Task: estimate the revPBE result for Pb$_3$HfTi$_2$O$_9$ [Cmmm] (remark: doubtful).
Answer: harmonic average of the effective mass of holes over crystal directions 0.514 m_0

Q: What does vdW-DF-cx give for InGa$_3$S$_4$ [P3m1] (under biaxial strain of +2% in the (0001) plane)?
A: The harmonic average of the effective mass of holes over crystal directions is 0.361 m_0.

Task: estimate the GGA-PBE result for M'-type yttrium orthotantalate (uniaxial strain ε = -2% along [010]).
Answer: harmonic average of the effective mass of holes over crystal directions 1.918 m_0, E(ε) − E(0) 2.042 meV per atom and tension-positive uniaxial stress -2.522 GPa

Task: estimate the PBE+D3(BJ) result for W2S3Te [Pmc21].
Answer: harmonic average of the effective mass of holes over crystal directions 0.834 m_0, G$_{VRH}$ 44.99 GPa, Hill-averaged Young's modulus 107.4 GPa and Poisson's ratio (Voigt–Reuss–Hill average) 0.194